| Crystal | Space group | Case | Theory | Result | measured |
|---|---|---|---|---|---|
| Ti3TaAl2N2 | P-3m1 | -1% uniaxial strain along [11-20] | DFT (r2SCAN) | lattice constant a 2.969 Å; lattice constant c 27.79 Å; density 6.405 g/cm³; mean distance to the nearest neighbour 2.282 Å; shortest distance from Al to its first shell of neighbours 2.814 Å; longest distance from Al to its first shell of neighbours 2.969 Å | - |
| tetragonal CaTiO3 | I4/mcm, No. 140 | +0.75% uniaxial deformation along [110] | hybrid DFT (HSE06) | lattice constant a 5.375 Å; lattice constant c 7.730 Å; density 4.044 g/cm³; mean distance to the nearest neighbour 2.038 Å; shortest distance from Ca to its first shell of neighbours 2.433 Å; longest distance from Ca to its first shell of neighbours 2.687 Å | unstrained CaTiO3 (orthorhombic phase II, Pnma): density 4.1 g/cm³ (298 K); unstrained CaTiO3 (tetragonal, I4/mcm): a = 5.498, c = 7.783 Å (high-temperature phase, between 1498 and 1634 K) |